Computed values

At the r2SCAN level, Nd5Ge3C (P63/mcm) shows a permittivity at 633 nm (ε1) of 6.7 and a permittivity at 633 nm (ε2) of 15.

At the r2SCAN level, YZrP (I4/mmm) shows a permittivity at 633 nm (ε1) of 1.2 and a permittivity at 633 nm (ε2) of 14.

At the r2SCAN level, Sc4Ir2Pd (R-3m) shows a permittivity at 633 nm (ε1) of 0.57 and a permittivity at 633 nm (ε2) of 20.

At the r²SCAN+rVV10 level, Ca5Ag2Bi5 (C2/m) shows a permittivity at 633 nm (ε1) of 11 and a permittivity at 633 nm (ε2) of 20.